Computed values

Crystal	Symmetry	Functional	Remark	Result
B3NP2	Imm2	PET-MAD-S 1.6 (machine-learned potential)	-	lowest optical-branch frequency at the BZ center (negative for an imaginary mode) 313.6 1/cm
Pb3SnSe2Te2	R3m	GGA-PBEsol	without LO-TO splitting	highest phonon wavenumber at q = 0 (without LO–TO splitting) 144 1/cm
tetragonal Sc3Pt2Ga	P4/mmm	LDA	-	average volume per atom 17.1 Å³ per atom
trigonal GaSF	P3m1	r²SCAN+D3(BJ)	-	average volume per atom 19.1 Å³ per atom